According to r²SCAN+SOC, In$_{\mathrm{Pd}}$ (next to 4 Cu, 7 Pd and 3 Ti) in Cu$_4$Pd$_7$Ti (space group P$\bar{3}$m1) (14.3% In) has a N(E) within ~0.4 eV of E$_F$ of 0.498 states/eV per atom.
According to DFT-PBEsol, Ru substituting for Rh in TiVRhGa (space group F-43m) (1 in 8) has a N(E) within ~0.4 eV of E$_F$ of 0.388 states/eV per atom, a spin polarization near E$_F$ of 47.29 %, a net μ$_{spin}$ per cell of 23 μ_B and a largest single-site spin moment (m$_{max}$) of 2.226 μ_B.